| Formula | Space group | Case | Theory | Remark | Result |
|---|---|---|---|---|---|
| Ac4O4Br3Cl | I4mm | - | PBEsol | - | mean high-frequency relative permittivity 4.457; directionally averaged long-wavelength refractive index 2.111; signed birefringence (nε − nω) -0.030 |
| Cd4 Hg1 Te5 | Cm | (0 1 0) surface plane, 9.2 Å film | HSE06 | - | VBM depth below vacuum 5.7 eV |
| Au1 Ba1 Mg2 Zn1 | I4mm | - | PET-OMat-S (machine-learned potential) | without LO-TO splitting | maximum zone-center phonon frequency (no LO-TO splitting) 215 cm-1 |
| Ag1 S1 Tl1 | Pnma | (0 1 0) surface plane, 6.5 Å film | PBEsol | - | EA 4.0 eV |
| VCo3 | R-3m | (0001) surface, 8.0 Å film | r2SCAN+rVV10 | doubtful: it includes the strain energy of another functional's geometry | E_surf 2.4 J/m^2 |
| RbSnCl3 (rubidium trichlorostannate) | Amm2 | - | MS0 | - | calculated band gap 0.9 eV |
| Au4 In1 | I4/m | (1 0 0) surface plane, 13.2 Å film | PBEsol | - | E_surf 1.0 J/m^2 |
| Bi2 Hg1 | P-3m1 | (10-10) surface plane, 7.8 Å film | PBEsol | doubtful | N(E) within ~0.2 eV of EF 0.391 states/eV per atom |
| Al1 O4 W1 | C2/m | vanadium on the Al site, 1 in 8 | LDA | - | net spin magnetisation per cell 2 μB; maximum local spin moment 1.615 μB |
| Al4 Cu4 S4 Se3 Te1 | P1 | - | HSE12 | - | calculated band gap 2.8 eV |
| C2 Hf1 Zr3 | P-3m1 | - | PET-OMAD-S (machine-learned potential) | - | C44 5.66 GPa; Poisson's ratio (Hill) 0.371 |
| ilmenite magnesium titanium trioxide | - | Pd on the Mg site, 1 in 8 | SevenNet-0+D3(BJ) (machine-learned potential) | - | energy of substitution 6.0 eV |